Calculated properties

We ran r2SCAN+rVV10 on C8H23AgN2O5 [P-1] and found that its closest O–H contact distance is 0.97 Å, its closest N–H contact distance is 1.02 Å, its closest C–H contact distance is 1.09 Å, its closest C–O contact distance is 1.26 Å and its closest Ag–N contact distance is 2.16 Å. When Ba2Zn2I [R-3m] is calculated with r2SCAN+rVV10, the nearest-neighbour spacing d(Zn–Zn) is 2.66 Å, the closest Ba–Zn contact distance is 3.42 Å and the closest Ba–I contact distance is 3.66 Å. We ran r2SCAN+rVV10 on CsAcSnSe3 [P21/m] and found that its closest Sn–Se contact distance is 2.64 Å, its closest Ac–Se contact distance is 3.06 Å and its closest Cs–Se contact distance is 3.62 Å. When Na2NpBr6 [P4_2/mnm] is calculated with r2SCAN+rVV10, the closest Np–Br contact distance is 2.77 Å and the closest Na–Br contact distance is 2.91 Å. We ran DFT-r2SCAN on BaSrNi2As4 [Amm2] and found that its closest Ni–As contact distance is 2.35 Å, its closest Sr–As contact distance is 3.23 Å and its closest Ba–As contact distance is 3.31 Å. When BiAsSe [C2/m] is calculated with r2SCAN+rVV10, the nearest-neighbour spacing d(As–As) is 2.45 Å and the closest Bi–Se contact distance is 2.79 Å. When RhNb5Te12 [C2/m] is calculated with r2SCAN+rVV10, the closest Rh–Te contact distance is 2.71 Å and the closest Nb–Te contact distance is 2.75 Å. When Rb3Hg2Br7 [Cmmm] is calculated with r2SCAN+rVV10, the closest Hg–Br contact distance is 2.68 Å and the closest Rb–Br contact distance is 3.54 Å. We ran DFT-r2SCAN on V6FeGe [Pm-3] and found that its nearest-neighbour spacing d(V–V) is 2.28 Å, its closest V–Fe contact distance is 2.61 Å and its closest V–Ge contact distance is 2.64 Å. When Na4Al3Ta(PO4)6 [P1] is calculated with DFT-r2SCAN, the closest P–O contact distance is 1.50 Å, the closest Al–O contact distance is 1.81 Å, the closest Ta–O contact distance is 1.95 Å and the closest Na–O contact distance is 2.30 Å. When Dy3Rh4Ge13 [Pm-3n] is calculated with DFT-r2SCAN, the closest Rh–Ge contact distance is 2.48 Å, the nearest-neighbour spacing d(Ge–Ge) is 2.62 Å and the closest Dy–Ge contact distance is 3.11 Å. We ran r2SCAN+U on AgNi2IO6 [R3] and found that its closest I–O contact distance is 1.90 Å, its closest Ni–O contact distance is 2.02 Å and its closest Ag–O contact distance is 2.27 Å. When HfZr2Co4As4 [Pm] is calculated with DFT-r2SCAN, the closest Co–As contact distance is 2.32 Å, the closest Hf–As contact distance is 2.64 Å and the closest Zr–Co contact distance is 2.71 Å. We ran r2SCAN+rVV10 on La5SbSe4 [I4/mmm] and found that its closest La–Se contact distance is 3.02 Å and its closest La–Sb contact distance is 3.09 Å. When Y6RuS4 [Cmcm] is calculated with DFT-r2SCAN, the closest Y–S contact distance is 2.72 Å and the closest Y–Ru contact distance is 2.75 Å. We ran DFT-r2SCAN on TiNbSb [Pnma] and found that its closest Nb–Sb contact distance is 2.78 Å and its closest Ti–Sb contact distance is 2.84 Å. We ran r2SCAN+rVV10 on TlGdMnSe3 [Cmcm] and found that its closest Mn–Se contact distance is 2.48 Å, its closest Gd–Se contact distance is 2.89 Å and its closest Tl–Se contact distance is 3.35 Å. We ran DFT-r2SCAN on Cs3NaRe6(CN)6Se8 [Pmn2_1] and found that its closest C–N contact distance is 1.17 Å, its closest Re–C contact distance is 2.09 Å, its closest Na–N contact distance is 2.49 Å, its closest Re–Se contact distance is 2.52 Å and its closest Cs–N contact distance is 3.14 Å. We ran DFT-r2SCAN on YSbO4 [C2/c] and found that its closest Sb–O contact distance is 1.91 Å and its closest Y–O contact distance is 2.25 Å. We ran r2SCAN+rVV10 on C14H13NO5 [P-1] and found that its closest H–O contact distance is 0.98 Å, its closest C–H contact distance is 1.08 Å, its closest O–N contact distance is 1.23 Å, its closest C–O contact distance is 1.24 Å and its nearest-neighbour spacing d(C–C) is 1.34 Å. When La8As3NTe4 [R-3m] is calculated with r2SCAN+rVV10, the closest La–N contact distance is 2.79 Å, the closest La–As contact distance is 3.00 Å and the closest La–Te contact distance is 3.22 Å. We ran DFT-r2SCAN on NiAl2Si [Pnma] and found that its closest Ni–Si contact distance is 2.37 Å and its closest Ni–Al contact distance is 2.39 Å. We ran DFT-r2SCAN on CaNiRu [Imma] and found that its nearest-neighbour spacing d(Ru–Ru) is 2.47 Å, its closest Ni–Ru contact distance is 2.62 Å and its closest Ca–Ni contact distance is 2.95 Å. We ran DFT-r2SCAN on HfMnGa2 [Pnma] and found that its closest Mn–Ga contact distance is 2.45 Å and its closest Hf–Ga contact distance is 2.79 Å.